Q: What does LDA + Kubo-Greenwood on PBEsol geometries give for amorphous Co<sub>50</sub>Mo<sub>50</sub> (a-Co<sub>50</sub>Mo<sub>50</sub>) (melt-quenched, begun with parallel moments, atoms at rest) (remark: the same calculation in PBEsol missed its lab check on glasses; a learned potential made the glass)?
A: The residual resistivity of one spin channel alone (spin parallel to the starting moments) is 210 μΩ cm and the residual resistivity of one spin channel alone (spin antiparallel to the starting moments) is 210 μΩ cm.

Q: What does LDA + Kubo-Greenwood on PBEsol geometries give for disorder due to antisite defects in ruthenium aluminide (space group Pm-3m, cubic) (long-range order parameter 0.00, where 1 is ordered and 0 random, begun with parallel moments, atoms at rest, averaged over directions) (remark: not checked against measurements; a cell changed shape, which a film might not allow; it may no longer have this structure; relaxed without spin)?
A: The residual resistivity of one spin channel alone (spin parallel to the starting moments) is 360 μΩ cm and the residual resistivity of one spin channel alone (spin antiparallel to the starting moments) is 360 μΩ cm.